First-principles data

Calculations on rhenium on the gallium site in GaN (charge +3, spin 1/2, about Cs symmetry, nucleus: Ga with 4 N at 1.92 to 2.08 Å, 3.28 Å from the atom with the most spin, mean of 2 alike) with HSE06 yield a nuclear quadrupole coupling constant (NQCC) of gallium-69 of 41.5 MHz, an EFG asymmetry parameter η of 0.05, a Voronoi spin population of the atom of 0.011 electrons, a spin-up minus spin-down s occupation in the atom's PAW sphere of 0.002 electrons, an integrated p spin density inside the atomic PAW sphere of 0.008 electrons and an integrated d spin density inside the atomic PAW sphere of 0.002 electrons.

Calculations on platinum on the gallium site in beta-Ga2O3 [#12] (charge 0, spin 1/2, on the Ga site with 6 O at a mean 2.00 Å, about C1 symmetry, nucleus: Ga with 6 O at 1.94 to 2.06 Å, 3.1 Å from the atom with the most spin) with HSE06 (remark: the sign means little, as η is near 1) yield a nuclear quadrupole coupling constant (NQCC) of gallium-69 of 6.78 MHz and an EFG asymmetry parameter η of 0.97.